Computed values

According to PBE+D3(BJ), substitutional Sb on the Se site (site 2 of 2) in Mo$_{4}$S$_{3}$Se$_{2}$Te$_{3}$ (P3m1, #156) (16.7% Sb) has a calculated HOMO-LUMO energy gap ΔE$_{HL}$ of 0.000 eV.
According to DFT-PBE, Sn substituting for As (site 3 of 6) in InGa5As6 (Pm) (4.17% Sn) has a calculated HOMO-LUMO energy gap ΔE$_{HL}$ of 0.000 eV.